Calculated properties

Crystal; Case; Functional; Remark; In 3d chemical shift in binding energy, referenced to the average of all In sites in the defect-free film [eV]
amorphous oxide of In and Zn in the atomic ratio 2:1; "In atom (with a share of the trapped electrons; neighbours O at 2.20, 2.22, 2.23 and 2.40 Å; nearest metal In at 2.94 Å; 3.37 Å from the defect) at interstitial H (charge -1; as a hydroxyl; nearest metals In at 2.4 Å, In at 2.7 Å, In at 2.7 Å, In at 3.3 Å and In at 3.4 Å)"; HSE06 ΔSCF on r2SCAN geometries; "not checked against measurements; a learned potential made the glass; it may ionize in a larger cell; metals trap two of the electrons, and in HSE06 such forms are almost never as stable as charge +1; without the cell's charged background, about 0.2 eV higher per unit of positive charge"; -0.39
amorphous In-Ga-Zn oxide (In:Ga:Zn = 4:1:1); "In atom (neighbours O at 2.04, 2.09, 2.15 and 2.16 Å; H at 1.86 Å; nearest metal Ga at 3.15 Å; 1.86 Å from the defect) at interstitial H (charge -1; as H on metal; nearest metals In at 1.9 Å, In at 2.0 Å, In at 2.7 Å, In at 2.9 Å and In at 3.5 Å)"; r2SCAN ΔSCF; "not checked against measurements; a learned potential made the glass; usually not the lowest form at this charge; without the cell's charged background, about 0.2 eV higher per unit of positive charge"; -0.06
a-In–Ga–Zn–O with cation ratio In:Ga:Zn = 2:1:3; "In atom (neighbours O at 2.08, 2.10, 2.15, 2.23, 2.25 and 2.43 Å; nearest metal Zn at 2.83 Å; 2.58 Å from the defect) at interstitial H (charge +1; as a hydroxyl; nearest metals In at 2.6 Å, Ga at 2.6 Å, In at 2.7 Å, In at 3.1 Å and In at 3.2 Å)"; LAK ΔSCF on r2SCAN geometries; "not checked against measurements; a learned potential made the glass; includes a lasting rearrangement of the glass; without the cell's charged background, about 0.2 eV higher per unit of positive charge"; 0.06
amorphous oxide of In and Zn in the atomic ratio 5:1; "In atom (with a share of the trapped electrons; neighbours O at 2.10, 2.19 and 2.26 Å; nearest metal In at 3.26 Å; 1.86 Å from the defect) at an O vacancy (charge 0; the missing O was bonded to 4 In; nearest metals In at 1.9 Å, In at 2.3 Å, In at 2.5 Å, In at 2.7 Å and Zn at 3.1 Å)"; HSE06 ΔSCF on r2SCAN geometries; "not checked against measurements; a learned potential made the glass; it may ionize in a larger cell"; -0.67
amorphous In2O3; "In atom (neighbours O at 2.02, 2.05, 2.06 and 2.10 Å; nearest metal In at 3.20 Å; 2.22 Å from the defect) at an O vacancy (charge +2; the missing O was bonded to 3 In; nearest metals In at 2.2 Å, In at 2.4 Å, In at 2.6 Å, In at 3.0 Å and In at 3.4 Å)"; r2SCAN ΔSCF; "not checked against measurements; a learned potential made the glass; without the cell's charged background, about 0.2 eV higher per unit of positive charge"; 0.59
amorphous oxide of In and Zn in the atomic ratio 1:1; "In atom (with a share of the trapped electrons; neighbours O at 2.10, 2.16, 2.24 and 2.61 Å; H at 2.42 Å; nearest metal Zn at 2.63 Å; 1.6 Å from the defect) at an O vacancy with one H 2.0 Å away (charge -1; as H on metal; the missing O was bonded to 1 In and 3 Zn; the metals nearest to the vacant site are In at 1.6 Å, Zn at 1.9 Å, Zn at 2.1 Å, Zn at 2.6 Å and Zn at 3.3 Å)"; LAK ΔSCF on r2SCAN geometries; "not checked against measurements; a learned potential made the glass; it may ionize in a larger cell; metals trap two of the electrons, and in HSE06 such forms are almost never as stable as charge +1; without the cell's charged background, about 0.2 eV higher per unit of positive charge"; -0.62
amorphous InGaZnO4 of low density (5.53 g/cm³); "In atom (with a share of the trapped electrons; neighbours O at 2.09, 2.10 and 2.18 Å; nearest metal In at 2.81 Å; 2.47 Å from the defect) at an O vacancy holding one H (charge -1; as H on metal; the missing O was bonded to 3 In and 1 Zn; nearest metals Zn at 2.1 Å, In at 2.3 Å, In at 2.5 Å, In at 2.5 Å and In at 2.8 Å)"; LAK ΔSCF on r2SCAN geometries; "not checked against measurements; a learned potential made the glass; it may ionize in a larger cell; metals trap two of the electrons, and in HSE06 such forms are almost never as stable as charge +1; without the cell's charged background, about 0.2 eV higher per unit of positive charge"; -0.57
amorphous In-Ga-Zn oxide (In:Ga:Zn = 5:1:6); "In atom (neighbours O at 2.03, 2.03 and 2.10 Å; H at 1.73 Å; nearest metal Zn at 3.25 Å; 1.73 Å from the defect) at an O vacancy holding one H (charge +1; as H on metal; the missing O was bonded to 2 In and 2 Zn; nearest metals Zn at 2.0 Å, In at 2.1 Å, In at 2.1 Å, Ga at 3.7 Å and Ga at 3.7 Å)"; LAK ΔSCF on r2SCAN geometries; "not checked against measurements; a learned potential made the glass; includes a lasting rearrangement of the glass; without the cell's charged background, about 0.2 eV higher per unit of positive charge"; -0.06